Relaxed structures from a DFT study of these cases:
- a Si dangling bond (backed by three C) with added CH3 near the interface of SiO2 on the polar faces of 4H-SiC
- a Si dangling bond (backed by three C) near the interface of SiO2 on the polar faces of 4H-SiC

They can include metastable forms and reference structures, such as a clean host or a free molecule. Learned potentials proposed many of the starting structures, and made any amorphous part.

A periodic cell (C92H10O63Si120), relaxed in HSE06:
285
Lattice="11.0972 0 0 -0.4268 11.089 0 -0.8096 0.6209 25.9901" pbc="T T T"
C 4.059 4.634 0.519
C 3.165 7.623 0.641
C 7.961 1.048 0.742
C 4.934 1.633 0.655
C 0.966 5.299 0.732
C 6.153 6.863 0.715
C 8.272 9.031 0.715
C 10.849 0.113 0.778
C 1.885 2.38 0.77
C 10.012 3.051 0.802
C 7.029 3.89 0.79
C 9.181 6.067 0.813
C 0.179 8.289 0.815
C 5.302 9.816 0.789
C 2.316 10.56 0.769
Si 3.626 2.896 1.242
Si 2.748 5.85 1.182
Si 5.733 5.129 1.306
Si 4.872 8.085 1.343
Si 7.03 10.327 1.279
Si 1.457 0.661 1.391
Si 6.594 2.175 1.362
Si 0.604 3.578 1.396
Si 8.734 4.319 1.4
Si -0.23 6.583 1.445
Si 7.851 7.321 1.359
Si 1.891 8.818 1.353
Si 9.979 9.499 1.388
Si 4.032 11.043 1.369
Si 9.63 1.364 1.509
C 2.742 5.84 3.131
C 6.587 2.149 3.244
C 3.613 2.895 3.168
C 5.72 5.109 3.203
C 7.868 7.317 3.239
C 4.869 8.07 3.223
C 1.897 8.803 3.239
C 7.026 10.311 3.196
C 4.027 11.034 3.246
C 1.462 0.666 3.268
C 9.595 1.385 3.341
C 0.613 3.606 3.271
C 8.728 4.355 3.27
C -0.229 6.569 3.296
C 9.992 9.519 3.267
Si 5.301 3.384 3.847
Si 2.334 4.122 3.826
Si 4.439 6.339 3.827
Si 6.583 8.57 3.837
Si 6.162 0.426 3.865
Si 3.177 1.176 3.861
Si 0.204 1.892 3.927
Si 8.29 2.63 3.894
Si 10.438 4.841 3.896
Si 7.429 5.592 3.858
Si 1.489 7.07 3.855
Si 9.573 7.801 3.892
Si 3.598 9.305 3.869
Si 0.611 10.024 3.885
Si 8.717 10.748 3.903
C 5.3 3.376 5.744
C 2.333 4.121 5.735
C 7.429 5.591 5.746
C 4.44 6.34 5.727
C 1.482 7.07 5.748
C 6.576 8.562 5.733
C 6.156 0.412 5.754
C 3.172 1.169 5.762
C 0.19 1.893 5.798
C 8.284 2.627 5.771
C 10.432 4.845 5.772
C 9.572 7.803 5.771
C 3.594 9.301 5.76
C 0.61 10.026 5.777
C 8.711 10.75 5.78
Si 1.471 0.664 6.407
Si 9.567 1.391 6.385
Si 6.572 2.132 6.376
Si 3.6 2.889 6.389
Si 0.629 3.625 6.382
Si 8.715 4.356 6.37
Si 5.715 5.106 6.357
Si 2.75 5.84 6.383
Si -0.228 6.575 6.371
Si 7.85 7.324 6.357
Si 4.87 8.064 6.368
Si 1.895 8.795 6.39
Si 9.998 9.528 6.398
Si 7.001 10.273 6.394
Si 4.023 11.022 6.392
C 8.715 4.351 8.244
C 5.706 5.106 8.237
C -0.228 6.578 8.244
C 7.842 7.33 8.228
C 1.465 0.666 8.296
C 9.563 1.387 8.254
C 6.564 2.119 8.255
C 3.597 2.881 8.287
C 0.631 3.624 8.258
C 2.741 5.838 8.278
C 4.865 8.061 8.26
C 1.89 8.794 8.279
C 9.995 9.533 8.279
C 6.996 10.276 8.282
C 4.017 11.016 8.287
Si 10.027 3.102 8.847
Si 6.973 3.852 8.826
Si 9.141 6.111 8.812
Si 7.86 0.913 8.909
Si 4.865 1.646 8.939
Si 1.894 2.398 8.927
Si 4.013 4.605 8.918
Si 1.036 5.342 8.911
Si 6.142 6.827 8.875
Si 3.168 7.561 8.917
Si 0.181 8.299 8.898
Si 8.279 9.043 8.895
Si 5.29 9.779 8.918
Si 2.315 10.516 8.922
Si -0.68 11.263 8.906
C 10.038 3.09 10.707
C 6.96 3.838 10.672
C 9.131 6.116 10.654
C 7.864 0.916 10.813
C 1.889 2.406 10.833
C 4.009 4.606 10.825
C 1.028 5.34 10.819
C 6.133 6.822 10.763
C 3.165 7.561 10.822
C 0.171 8.293 10.784
C 8.273 9.04 10.786
C 5.287 9.774 10.821
C 2.307 10.513 10.814
C -0.686 11.271 10.796
C 4.86 1.64 10.867
Si 8.709 4.349 11.075
Si 1.453 0.671 11.409
Si 9.571 1.423 11.449
Si 6.59 2.152 11.436
Si 5.747 5.085 11.37
Si -0.292 6.559 11.377
Si 7.844 7.293 11.361
Si 1.87 8.785 11.432
Si 9.991 9.54 11.387
Si 6.999 10.275 11.427
Si 3.583 2.896 11.501
Si 0.588 3.621 11.464
Si 2.734 5.843 11.468
Si 4.874 8.048 11.455
Si 4.004 10.986 11.485
C 8.714 4.329 12.797
C 5.793 5.066 13.241
C 7.837 7.263 13.244
C 1.458 0.676 13.266
C -0.342 6.535 13.253
C 1.843 8.773 13.316
C 9.988 9.557 13.258
C 6.995 10.274 13.31
C 9.569 1.452 13.427
C 6.612 2.157 13.355
C 0.552 3.631 13.431
C 2.746 5.862 13.384
C 4.884 8.033 13.392
C 4.004 10.96 13.415
C 3.572 2.913 13.463
Si 10.163 4.797 13.822
Si 7.607 5.431 13.764
Si 9.519 7.812 13.797
Si 8.336 2.878 13.86
Si 5.352 3.393 13.929
Si 4.535 6.273 13.922
Si 1.345 7.053 13.949
Si 6.612 8.526 13.939
Si 0.593 10.044 13.877
Si 8.7 10.777 13.914
Si 6.156 0.421 13.969
Si 3.15 1.137 13.958
Si 0.211 1.873 14.001
Si 3.529 9.182 14.038
Si 2.246 4.194 14.066
C 8.691 4.413 15.11
O 9.309 7.93 15.409
O 5.617 3.574 15.546
O 4.824 6.081 15.54
O 0.645 10.226 15.522
O 8.675 10.531 15.547
O 6.087 0.454 15.594
O 2.957 1.017 15.589
O 6.861 8.618 15.582
O 0.435 1.66 15.664
O 2.079 4.498 15.694
C 0.724 7.121 15.693
O 3.324 8.842 15.651
H -0.025 6.343 15.837
H 0.204 8.064 15.786
Si 8.363 9.033 16.106
Si 1.536 0.538 16.218
H 8.672 4.456 16.195
Si 5.266 4.833 16.491
H 1.35 7.088 16.548
Si 6.295 0.794 17.147
H 10.432 1.756 17.092
Si 2.572 5.057 17.144
Si 3.237 8.225 17.162
O 7.503 1.852 17.296
O 2.888 6.641 17.324
O 3.998 4.346 17.372
O 6.328 5.257 17.626
O 8.752 8.951 17.65
O 4.955 1.46 17.782
O 4.704 8.361 17.762
O 1.28 11.446 17.81
O 6.249 10.495 17.908
O 10.057 1.543 17.956
O 2.16 9.03 18.077
Si 8.655 2.182 18.381
O 1.619 4.57 18.352
O 8.789 3.8 18.505
O 9.023 6.491 18.684
Si 5.726 9.166 18.676
Si 8.464 7.997 18.916
Si 1.563 10.282 18.928
O 6.864 8.101 19.088
Si 4.618 2.232 19.172
Si 5.935 5.045 19.226
O 3.052 2.594 19.338
O 5.552 3.497 19.446
Si 8.756 5.094 19.474
Si 1.947 3.702 19.692
H 4.874 5.948 19.663
O 0.164 10.01 19.675
O 8.199 1.491 19.773
O 4.998 9.62 20.023
O 7.276 5.266 20.104
O 2.607 10.644 20.131
O 0.575 3.015 20.203
O 9.152 8.594 20.229
O 5.023 1.194 20.331
O 9.831 4.865 20.649
Si 4.131 10.79 20.689
Si -0.939 9.702 20.812
O 2.476 4.662 20.914
Si 8.707 1.171 21.268
Si -0.478 3.604 21.297
O 9.288 10.987 21.273
O 9.576 2.465 21.73
O 1.065 6.701 21.773
O -0.213 9.028 22.093
O 7.39 0.932 22.207
Si 1.674 5.256 22.196
O 4.546 10.691 22.249
O 0.438 4.22 22.502
Si 0.203 7.637 22.774
Si 5.658 11.549 23.076
O 9.976 6.795 23.222
O 2.54 5.52 23.534
O 5.252 1.598 23.837
O 8.834 4.463 24.126
O 1.145 7.912 24.066
O 4.108 3.705 24.241
O 9.752 2.032 24.337
O 5.083 5.995 24.334
O 3.932 8.183 24.29
O 6.669 8.261 24.302
O 2.375 10.11 24.35
O 6.187 10.678 24.317
O 0.004 11.265 24.35
O 2.647 1.572 24.375
O 8.723 10.371 24.36
Si 9.59 5.88 24.49
Si 3.685 5.18 24.629
Si 4.093 2.206 24.758
Si 5.317 7.519 24.84
Si 2.438 8.56 24.784
Si 7.321 9.679 24.854
Si 1.504 11.323 24.918
Si 9.634 11.631 24.907
Si 8.796 3.124 25.069
O -0.103 5.668 25.312
O 7.445 2.15 25.359
O 8.548 6.764 25.37
H 0.992 3.009 25.666
H 6.249 4.499 25.686
H -0.651 8.865 25.711
H 4.461 10.446 25.687
